Compound & Symmetry & Case & Theory & Formation energy of the dopant with the Fermi level at midgap [eV] \\
\hline
Sr₃Al₂P₄ & C2/c & sodium incorporated on the strontium sublattice (Na_Sr) & the study of a defect (r2SCAN, against HSE06's band edges) & -0.07 \\
CdSiN2 & Pna21 & B on Si's site & the study of a defect (r2SCAN, against HSE06's band edges) & 2.80 \\
Ba2MgH2S2 & I4/mmm & K on Ba's site & the study of a defect (r2SCAN, against HSE06's band edges) & 1.50 \\
indium oxyfluoride & Pmmn & zinc incorporated on the indium sublattice (Zn_In) & the study of a defect (r2SCAN+rVV10, against HSE06's band edges, with one trapped carrier's self-interaction removed) & 1.46 \\
BaGeN₂ & Cmce & gallium incorporated on the germanium sublattice (Ga_Ge) & the study of a defect (r2SCAN, against HSE06's band edges, with one trapped carrier's self-interaction removed) & 0.50 \\
NaAgAl₂O₄ & Pc & beryllium incorporated on the aluminum sublattice (Be_Al) & the study of a defect (r2SCAN, against HSE06's band edges, with one trapped carrier's self-interaction removed) & 1.50 \\
BaB₅C₂N₂H₃ & Cm & beryllium incorporated on the boron sublattice (Be_B) & the study of a defect (r2SCAN, against HSE06's band edges) & 1.04 \\
Ba₃W₂O₉ & R-3c & potassium incorporated on the barium sublattice (K_Ba) & the study of a defect (r2SCAN, against HSE06's band edges, with one trapped carrier's self-interaction removed) & 0.18 \\
chalcopyrite silver aluminium selenide & I-42d & beryllium incorporated on the aluminum sublattice (Be_Al) & the study of a defect (r2SCAN, against HSE06's band edges, with one trapped carrier's self-interaction removed) & 0.14 \\
B₅O₆Cl₃ & R-3c & beryllium incorporated on the boron sublattice (Be_B) & the study of a defect (r2SCAN+rVV10, against HSE06's band edges, with one trapped carrier's self-interaction removed) & 2.21 \\
KSr₂Y₂Ge₂O₈(AsO₄) & Ibca & gallium incorporated on the germanium sublattice (Ga_Ge) & the study of a defect (r2SCAN, against HSE06's band edges, with one trapped carrier's self-interaction removed) & 0.88 \\
Zn₂PCl & Pna2₁ & lithium incorporated on the zinc sublattice (Li_Zn) & the study of a defect (r2SCAN, against HSE06's band edges) & 1.33 \\
Sc₂Ge₃Br₁₂ & P-31m & gallium incorporated on the germanium sublattice (Ga_Ge) & the study of a defect (r2SCAN+rVV10, against HSE06's band edges) & 0.93 \\
GaAlN2 & Pmc21 & Be on Al's site & the study of a defect (r2SCAN, against HSE06's band edges, with one trapped carrier's self-interaction removed) & 1.23 \\
Mg3ZnS4 & P-43m & Li on Mg's site & the study of a defect (r2SCAN, against HSE06's band edges, with one trapped carrier's self-interaction removed) & 0.19 \\
CdAsSe₂Br & C2/m & germanium incorporated on the arsenic sublattice (Ge_As) & the study of a defect (r2SCAN+rVV10, against HSE06's band edges) & 0.43 \\
YAl₁₅N₁₆ & Pmm2 & beryllium incorporated on the aluminum sublattice (Be_Al) & the study of a defect (r2SCAN, against HSE06's band edges) & 1.43 \\
NaGaSi₂N₄ & I-4 & boron incorporated on the silicon sublattice (B_Si) & the study of a defect (r2SCAN, against HSE06's band edges) & 2.02 \\
Nd₆Dy₉H₄O₁₅F₁₁ & Cm & calcium incorporated on the dysprosium sublattice (Ca_Dy) & the study of a defect (r2SCAN, against HSE06's band edges) & 1.27 \\
potassium sulphide & Pnma & phosphorus incorporated on the sulfur sublattice (P_S) & the study of a defect (r2SCAN+rVV10, against HSE06's band edges) & 0.92 \\
ZnGe₂S₃ & Imm2 & gallium incorporated on the germanium sublattice (Ga_Ge) & the study of a defect (r2SCAN+rVV10, against HSE06's band edges) & 1.28 \\
Ruddlesden-Popper strontium orthotitanate & I4/mmm & sodium incorporated on the strontium sublattice (Na_Sr) & the study of a defect (r2SCAN, against HSE06's band edges) & 0.51 \\
Mg₆Pd₅HfBr₃₆ & P321 & lithium incorporated on the magnesium sublattice (Li_Mg) & the study of a defect (r2SCAN+rVV10, against HSE06's band edges, with one trapped carrier's self-interaction removed) & 0.85 \\
Rb₁₂Zn₁₇GeS₂₄ & C2 & lithium incorporated on the zinc sublattice (Li_Zn) & the study of a defect (r2SCAN, against HSE06's band edges, with one trapped carrier's self-interaction removed) & -0.52 \\